MnBiSe₂I [No. 12]; SCAN; magnetic moment per atom: 1.00 Bohr magnetons per atom
low cristobalite (SiO₂), neutral vacancy on the Si sublattice, 24-atom simulation cell; DFT (PBEsol); net spin magnetisation per cell: 4 μ_B; largest atomic spin magnetic moment: 0.727 μ_B
(112̄0) SnSi₃C₄ surface [No. 156], 6.4 Å thick layer; DFT (PBEsol); computed VBM–CBM gap: 0.76 eV
Ti₄CN [No. 119]; AM05; density of electronic states g(E) within roughly 0.4 eV on either side of the Fermi level: 0.577 states/eV per atom
Cd₃HgSeTe₃ [No. 160]; PET-MAD-S 1.6 (machine-learned potential) (remark: without LO-TO splitting); highest optical phonon frequency at Γ: 168 1/cm
TaGa₂Al [No. 119]; PET-OMat-S (machine-learned potential); elastic stiffness constant C44: 74.83 GPa; ν (Hill average): 0.251; longitudinal sound velocity vl (polycrystalline): 5.144 km s⁻¹; aggregate shear-wave velocity VS: 2.966 km s⁻¹; Debye characteristic temperature from elastic data: 389.2 K
YAlO3 [Imma]; r2SCAN meta-GGA; E_form: -3.68 eV per atom [measured: YAlO3 (perovskite, Pnma): formation enthalpy -1813.4 kJ/mol, or -3.7589 eV/atom (298 K)]
GaAlSbAs [Cm]; DFT-LDA (remark: doubtful: it includes the strain energy of another functional's geometry); E_form: -0.26 eV per atom
HfTiO₄ [No. 4], neutral vacancy on the O sublattice (site 1 of 4), 24-atom supercell, referenced to the pure elements; DFT (PBEsol); defect formation enthalpy ΔHf: 5.74 eV
In₄PSb₃ [No. 8]; DFT (PBEsol); E_form: -0.08 eV per atom
Hf3Zr5N8 [P-6m2], Ti substituting for Hf (site 2 of 2), 16.7% Ti; DFT (PBE); density of electronic states g(E) within roughly 0.4 eV on either side of the Fermi level: 0.256 states/eV per atom
(010) WMoGe₂Si₂ surface [No. 38], 4.6 Å thick layer; DFT (PBE); E_vac − EF: 4.44 eV
TiAsCl [No. 156]; PBE+D3(BJ) (remark: doubtful); electron effective mass m*: 4.32 m0
(001) rock-salt ZrN surface, 9.1 Å thick layer; BLYP (remark: doubtful: it includes the strain energy of another functional's geometry); γ_surf: 1.08 J/m²
(001) Ag surface [No. 225], 12.2 Å thick layer; WC (remark: doubtful: it includes the strain energy of another functional's geometry); γ_surf: 1.09 J/m² [measured: Ag (Fm-3m): mean surface energy 1.14 J/m² (crystal-vapour)]
PbSi₂N₄ [No. 122], Al substituting for Pb, 1 out of 4; LAK; net spin magnetisation per cell: 1 μ_B; largest atomic spin magnetic moment: 0.069 μ_B
half-Heusler TaRuSb, Ir substituting for Ru, 1 out of 8; DFT (PBEsol); lattice constant a: 6.130 Å; mean dopant–neighbour distance over the 8 closest atoms: 2.677 Å; ΔV/V (per-atom volumes): 0.335 %
B2 RuAl [Pm-3m], neutral Al-on-Ru antisite, 32-atom cell, Ru-rich; PET-MAD-S 1.6 (machine-learned potential); defect formation enthalpy ΔHf: 1.49 eV
Zn₃Si₂GeN₆ [No. 157], Al substituting for Si, 1 out of 6; r2SCAN meta-GGA (remark: doubtful: the moment doesn't fit the electron count, so bands are partly filled on this k-mesh); net spin magnetisation per cell: 0.582 μ_B; largest atomic spin magnetic moment: 0.103 μ_B
(101̄0) 2H-SiGe surface, 10.3-Å-thick slab passivated with hydrogen; DFT (PBEsol); IP: 4.40 eV
BiSb5Se2Te7 [Cm], sheet, 2 layers; SevenNet-l3i5+D3(BJ) (machine-learned potential); cleaving energy: 0.42 J/m²
(001) Na₃HF₂ surface [No. 12], 19.0 Å thick layer; DFT (PBEsol); computed min. direct gap: 3.869 eV
Sn₂SO, freestanding sheet; r²SCAN+rVV10 (remark: doubtful); IP: 5.38 eV
HfTi₂C₃ [No. 164]; MACE-MPA-0 (machine-learned potential); GH: 189.8 GPa; VRH-averaged elastic modulus E: 455.4 GPa; elastic stiffness constant C11: 488.6 GPa; elastic stiffness constant C12: 117.2 GPa; elastic stiffness constant C13: 140.7 GPa; elastic stiffness constant C33: 503.2 GPa